Compound; Space group; System; Method; Remark; Result
Hf3TiN2; Amm2; -; MACE-MPA-0 (machine-learned potential); without LO-TO splitting; highest zone-center phonon 522 cm⁻¹
hafnium titanate (HfTiO4); I-4m2, #119; (001) in-plane biaxial strain of +2.4%, no out-of-plane cell relaxation; PBEsol; -; "mean distance to the nearest neighbour 2.005 Å; shortest distance from Hf to its first shell of neighbours 2.055 Å; longest distance from Hf to its first shell of neighbours 2.129 Å"
As2 Sc2 Se2 Zr1; Pmmm, #47; biaxially strained by -2% in the (001) plane; LDA; -; "density of states within about 0.2 eV of the Fermi level 0.367 states/eV per atom; energy relative to the unstrained cell 14.76 meV/atom; mean in-plane stress, positive in tension -5.739 GPa"
As1 In3 P1 Sb1; Cm, #8; biaxially strained by +2.25% in the (001) plane; r2SCAN+D3(BJ); -; "energy relative to the unstrained cell 8.235 meV/atom; mean in-plane stress, positive in tension 1.986 GPa"
YGaN2; I41/amd; on the lattice of YScN2; PBE; without LO-TO splitting; highest zone-center phonon 460 cm⁻¹
Bi1 Cu1 F4; R-3m, #166; under 2.5 GPa pressure; PBE; -; volume 14.3 Å³ per atom
Al1 As2 Ga2 P1; Pm, #6; biaxially strained by +2% in the (001) plane; GFN1-xTB (tight binding); -; "energy relative to the unstrained cell 6.986 meV/atom; mean in-plane stress, positive in tension 2.421 GPa"
Ge1 Si1; Pmc21, #26; -; GFN1-xTB (tight binding); -; "shear modulus (Hill average) 40.18 GPa; Young's modulus (Hill average) 102.8 GPa"
Hf1 S8 Zr3; P-43m, #215; -; PBEsol; doubtful; hole mass (harmonic mean over directions) 0.661 m_e
Cu1 S2 Y1; I-42d, #122; -; PBE; doubtful; hole mass (harmonic mean over directions) 1.598 m_e
Ti4WC5; R-3m; -0.8% biaxial strain in the (0001) plane; PBE; -; "lattice constant a 3.040 Å; lattice constant c 37.90 Å; density 7.148 g/cm³; mean distance to the nearest neighbour 2.156 Å; shortest distance from W to its first shell of neighbours 2.168 Å; longest distance from W to its first shell of neighbours 2.168 Å"
GeSnN2; R-3m; -; r2SCAN; -; "lattice constant a 3.289 Å; lattice constant c 16.57 Å; density 7.035 g/cm³; mean distance to the nearest neighbour 2.297 Å; shortest distance from N to its first shell of neighbours 2.241 Å; longest distance from N to its first shell of neighbours 2.466 Å"
As1 Ga3 P1 Sb1; P3m1, #156; -; r2SCAN+rVV10; -; density of states within about 0.2 eV of the Fermi level 0.013 states/eV per atom
Au1 Pt1; P-6m2, #187; biaxially strained by +1.5% in the (0001) plane; revPBE; -; "mean Fermi velocity 6.500 10⁵ m/s; mean in-plane stress, positive in tension 4.254 GPa"
Br1 F1 Na2; R-3m, #166; -; PBE; -; volume 20.2 Å³ per atom
Pb1 Sn1; P4/mmm, #123; -; r2SCAN; -; "density 8.733 g/cm³; mean distance to the nearest neighbour 3.106 Å; lattice constant a 3.158 Å; lattice constant c 6.212 Å; mean distance from the Sn site to its 6 nearest neighbours 3.141 Å"
Ag2PdSn; Pm; -; MACE-MPA-0 (machine-learned potential); -; lowest optical phonon at the zone centre (negative if imaginary) 39.28 cm⁻¹
MnFePtNi; Pmm2; -; PBE; -; "density of states within about 0.4 eV of the Fermi level 0.962 states/eV per atom; largest spin moment on one atom 3.511 μB"
Co4 Pd1 Pt1; R-3m, #166; -; PBE; -; calculated band gap 0.00 eV
Hg3 S2 Se1; Cm, #8; -; r2SCAN; doubtful: it includes the strain energy of another functional's geometry; formation energy -0.23 eV per atom
O8 Si1 Ti1 Zr2; I-4m2, #119; biaxially strained by -2% in the (001) plane; PBE; -; strain normal to the (001) plane 1.485 %
Ag1 Cu1 Sc2; P4mm, #99; -; LDA; -; volume 17.3 Å³ per atom
C1 Ge2 Si2 Sn1; Imm2, #44; biaxially strained by +1% in the (001) plane; MACE-MPA-0 (machine-learned potential); doubtful: it relaxed to a cell whose proportions differ from the given one's by over 8%; "energy relative to the unstrained cell 0.923 meV/atom; mean in-plane stress, positive in tension 0.753 GPa"
Fe1 Se4 Ta1; P-6m2, #187; spin-restricted; PBE; -; density of states within about 0.4 eV of the Fermi level 0.848 states/eV per atom